Simulation summary

PBE, for the best-conducting or the mean polarisation gives Y3H4O2 (I4/mmm) (wavelength: 633, thickness: 10) a lowest plasmon excitation energy (polarization-averaged or polarized along the best-conducting direction) of 1.75 eV and a photon energy at which the imaginary part of the interband dielectric function reaches 1 (highest-conductivity polarization or polarization average) of 0.38 eV.